Computed values

When KMgH3 (Cmcm) is calculated with DFT (r2SCAN), the ΔH_f is -0.27 eV per atom.
We ran r2SCAN+rVV10 on Lu2AgAsTe2 (R-3m) and found that its ΔH_f is -1.21 eV per atom.
When Cd5Si2As6 (P2_12_12_1) is calculated with r2SCAN+rVV10, the ΔH_f is -0.07 eV per atom.
When MgSc7N8 (Fm-3m) is calculated with DFT (r2SCAN), the ΔH_f is -1.94 eV per atom.
When CaMnSi2O6 (C2/c) is calculated with r2SCAN+U, the ΔH_f is -3.04 eV per atom. As measured, it has a formation enthalpy of -2947.2 kJ/mol (clinopyroxene, 298 K).
When RhSn (P-62m) is calculated with DFT (PBEsol), the ΔH_f is -0.49 eV per atom.
When MgGaSiAs3 (Cc) is calculated with r2SCAN+rVV10, the ΔH_f is -0.40 eV per atom.
When Li2MgGa (P4/nmm) is calculated with DFT (r2SCAN), the ΔH_f is -0.26 eV per atom.
When Hf3C2N (Immm) is calculated with DFT (r2SCAN), the ΔH_f is -1.43 eV per atom.
We ran HSE06+D3 on CdTe (R3m) and found that its ΔH_f is -0.47 eV per atom. In the lab, CdTe (F-43m) shows a formation enthalpy of -92.5 kJ/mol (single crystal, 298 K).
When ZnBe3O4 (I-42m) is calculated with DFT (r2SCAN), the ΔH_f is -2.56 eV per atom.
We ran DFT (r2SCAN) on Al2SiO5 (Imm2) and found that its ΔH_f is -3.18 eV per atom. In the lab, Al2SiO5 (sillimanite, Pnma) shows a formation enthalpy of -623.7 kcal/mol (291 K).
When Ac2O3 (C2/m) is calculated with DFT (r2SCAN), the ΔH_f is -3.58 eV per atom.
We ran r2SCANh on SrBe(CN2)2 (Ccce) and found that its ΔH_f is -0.73 eV per atom.
We ran DFT (r2SCAN) on La3TaV2O12 (C2/c) and found that its ΔH_f is -3.34 eV per atom.
When Ca2LaN2 (R-3m) is calculated with vdW-DF-cx, the ΔH_f is -1.10 eV per atom.
When K2Hg2Sb2Te5S (Pmn2_1) is calculated with r2SCANh, the ΔH_f is -0.52 eV per atom.
We ran DFT (PBEsol) on La2Si2As2P3H (P21) and found that its ΔH_f is -0.70 eV per atom.
When Ho2Ir (Pnma) is calculated with DFT (r2SCAN), the ΔH_f is -0.84 eV per atom.
We ran r2SCAN+rVV10 on SOF2 (Pmn2_1) and found that its ΔH_f is -1.65 eV per atom.
When Ti2VWC4 (P2/m) is calculated with DFT (r2SCAN), the ΔH_f is -0.65 eV per atom.
We ran HSEsol on LaAlN2 (P3_121) and found that its ΔH_f is -1.55 eV per atom.
When AgBe2AlO4 (P-3m1) is calculated with DFT (r2SCAN), the ΔH_f is -2.50 eV per atom.
When RbCo5S8 (C2/m) is calculated with DFT (r2SCAN), the ΔH_f is -0.60 eV per atom.